With PBEsol, we obtain for NaCu₂SbS₄ (space group I4̄2m) a volume of 21 Å³ per atom. With PBEsol, we obtain for AgZnBi (space group C2/m) a volume of 22 Å³ per atom. Calculations on NiPb4 (space group P3121) with SevenNet-l3i5 (machine-learned potential) yield a volume of 27 Å³ per atom. Calculations on BeZn₆Te₇ (space group R3) with HSE06 yield a volume of 28 Å³ per atom. With EAM (force field), we obtain for Zr₂PdCu (space group P4/mmm) (remark: doubtful: it relaxed to a cell whose proportions differ from the given one's by over 8%) a volume of 18 Å³ per atom. With r2SCAN-L, we obtain for PbWO₃ (space group Cmmm) a volume of 13 Å³ per atom. With r²SCAN, we obtain for LaAuGa₆ (space group P4/mmm) ((001)-plane biaxial strain: -1.5%) a volume of 19 Å³ per atom. With MACE-MPA-0 (machine-learned potential), we obtain for Ni2PdSn2 (space group P3m1) (+1.5% biaxial strain in the (0001) plane) a volume of 17 Å³ per atom.